First-principles data

Task: estimate the DD-r2SCAN result for Mg substituting for Al next to F substituting for O in rhombohedral LaAlO3 (R-3c) (in its lowest form at each charge) (remark: rough, as the host's stress is far from linear; the supercell may bias an open shell's anisotropy; not checked against measurements).
Answer: slope of the formation energy with tensile biaxial strain in the (001) plane (charge +1, Fermi level at the valence band top) -199 meV/%, slope of the formation energy with tensile strain under uniaxial stress along [100] (charge +1, Fermi level at the valence band top, minimum over orientations) -50 meV/% and slope of the formation energy with tensile strain under uniaxial stress along [100] (charge +1, Fermi level at the valence band top, maximum over orientations) -43 meV/%

Q: What does DFT (r2SCAN) give for Zn substituting for Al next to Mg substituting for Al in α-Al2O3 (R-3c) (in its lowest form at each charge) (remark: the supercell may bias an open shell's anisotropy; not checked against measurements)?
A: The slope of the formation energy with tensile biaxial strain in the (001) plane (charge 0) is -199 meV/%, the slope of the formation energy with tensile strain under uniaxial stress along [100] (charge 0, minimum over orientations) is -80 meV/% and the slope of the formation energy with tensile strain under uniaxial stress along [100] (charge 0, maximum over orientations) is -60 meV/%.

Q: What does DD-r2SCAN give for Zr on Sc's site next to a vacancy of O in cubic Sc2O3 (Ia-3) (in its lowest form at each charge) (remark: the supercell may bias an open shell's anisotropy; not checked against measurements)?
A: The slope of the formation energy with tensile biaxial strain in the (001) plane (charge 0, minimum over orientations) is -41 meV/%, the slope of the formation energy with tensile biaxial strain in the (001) plane (charge 0, maximum over orientations) is -3 meV/%, the slope of the formation energy with tensile strain under uniaxial stress along [110] (charge 0, minimum over orientations) is -28 meV/% and the slope of the formation energy with tensile strain under uniaxial stress along [110] (charge 0, maximum over orientations) is 10 meV/%.

Task: estimate the hybrid DFT (HSE06) result for La on Zr's site next to Ti on Hf's site in HfZrO4 (Pc) (an ordered alloy, in its lowest form at each charge) (remark: the supercell may bias an open shell's anisotropy; not checked against measurements).
Answer: slope of the formation energy with tensile biaxial strain in the (001) plane (charge -2, Fermi level at the valence band top) -215 meV/% and slope of the formation energy with tensile strain under uniaxial stress along [100] (charge -2, Fermi level at the valence band top) -27 meV/%

Task: estimate the hybrid DFT (HSE06) result for Sr substituting for Hf next to Nb substituting for Hf in monoclinic HfO2 (in its lowest form at each charge) (remark: the pair may not be bound; the supercell may bias an open shell's anisotropy; not checked against measurements).
Answer: slope of the formation energy with tensile biaxial strain in the (001) plane (charge -3, Fermi level at the valence band top) -387 meV/% and slope of the formation energy with tensile strain under uniaxial stress along [100] (charge -3, Fermi level at the valence band top) -209 meV/%

Task: estimate the DFT (r2SCAN) result for Li substituting for Ga next to Fe substituting for Ga in β-Ga2O3 (in its lowest form at each charge) (remark: the supercell may bias an open shell's anisotropy; not checked against measurements).
Answer: slope of the formation energy with tensile biaxial strain in the (001) plane (charge 0) 25 meV/% and slope of the formation energy with tensile strain under uniaxial stress along [100] (charge 0) 21 meV/%